Within rev-vdW-DF2, H_i (within the layer) in free-standing single-layer GaS (remark: one charge is never the lowest in HSE06 (negative U); such values missed their lab check) is found to have a (+/0) thermodynamic transition level above the valence band edge of 1.58 eV, a (+/0) thermodynamic transition level below the conduction band edge of 0.85 eV, a vacuum-referenced (+1/0) charge transition level of -4.87 eV, a (0/-) thermodynamic transition level above the valence band edge of 1.21 eV, a (0/-) thermodynamic transition level below the conduction band edge of 1.22 eV and a vacuum-referenced (0/-1) charge transition level of -5.23 eV.
Within r²SCAN with HSE06 band edges, substitutional chromium on the lead site (CrPb) in lead zirconate (Pbam) (at the 4g position with 4 O nearest neighbors at 2.50 Å on average) (remark: less sure for a partly filled d or f shell; a charge may not be stable; the carriers may be the host's own; the host's gap is unsure; this method missed its lab check) is found to have a (4+/3+) thermodynamic transition level above the valence band edge of 0.18 eV and a (4+/3+) thermodynamic transition level below the conduction band edge of 3.67 eV.